First-principles data

Q: What does r²SCAN ΔSCF on r²SCAN+rVV10 geometries give for a surface Mo atom (bonded to 10 Mo, and to C of the adsorbate; level with the adsorbate-free surface's top heavy atom; one of 2 alike) beside intact adsorbed NiCp2 on bare Mo(110) surface (adsorbate coverage of 0.89 per nm²) (remark: its lab check passed, but had no case like this; partly dissociated, with a bond stretched by over 18%; at best metastable, as a reacted form is lower)?
A: The core-level Mo 3d5/2 binding energy (from the Fermi level, calibrated to one measured line) is 227.71 eV, the core-level Mo 3d5/2 binding-energy shift (relative to the substrate's own line) is -0.18 eV, the initial-state part of the Mo 3d5/2 shift (relative to the substrate's own line) is -0.10 eV and the final-state (screening) part of the Mo 3d5/2 shift (relative to the substrate's own line) is -0.08 eV.

Q: What does r²SCAN ΔSCF on r²SCAN+rVV10 geometries give for a Mo atom (bonded to 6 F, and to O of the surface) of intact adsorbed MoF6 on In₂O₃(111) (bixbyite, clean surface) (adsorbate coverage of 0.56 per nm²) (remark: its lab check passed, but had no case like this; partly dissociated, with a bond stretched by over 18%; its calibration, in a metal, may not carry over; at best metastable, as a reacted form is lower; a bond of the surface opens; less sure, as electrons probably drifted into a level that the hole pulls down; functionals disagree widely; less sure for a transition metal in a compound)?
A: The core-level Mo 3d5/2 binding energy (from the vacuum level of the adsorbate-free surface, calibrated to one measured line) is 239.10 eV.